Computed values

Within DFT-PBEsol, YAgSe2 (P-3m1) is found to have a me* of 0.42 m0.
ScInGaAlO6 (R3) was studied in DFT (r2SCAN), where its me* equals 0.36 m0.
Ba2CdSb2 (Cmc2_1) was studied in r2SCAN+SOC, where its me* equals 0.20 m0.
CsMgBi (P4/nmm) was studied in BLYP+D3(BJ), where its me* equals 0.13 m0.
RbK4F5 (C2/m) was studied in DFT-PBEsol, where its me* equals 0.52 m0.
Within HSE06+D3, an isolated sheet of beta-CuI (P-3m1) (1-layer) is found to have a me* of 0.32 m0.
Within r2SCAN+rVV10, BiNbO4 (I4_1/a) is found to have a me* of 1.00 m0.
Sb4ScBi3Se6Te6 (Pm) was studied in r2SCAN+D3(BJ), where its me* equals 0.23 m0.
Within DFT (r2SCAN), ZrSnGe2Si4O16 (Cm) is found to have a me* of 0.49 m0.
CaMg3Ti4O12 (Pm) was studied in DFT (r2SCAN) (remark: doubtful), where its me* equals 1.19 m0.
A sheet of SbTeBr (P3m1) (2 layers) was studied in DFT (LDA), where its me* equals 0.20 m0.
A sheet of SrH2S2 (P-3m1) (2 layers) was studied in DFT (LDA), where its me* equals 0.38 m0.
ScSbTe3 (Pnma) was studied in WC, where its me* equals 0.50 m0.
RbVN2 (I-42d) was studied in vdW-DF-cx, where its me* equals 0.36 m0.
Within r2SCAN+D3(BJ), Sn3Pt2S10 (C2/m) is found to have a me* of 0.71 m0.
Within DFT (r2SCAN), Pb2SnMgTeS3 (P-1) (remark: doubtful) is found to have a me* of 0.27 m0.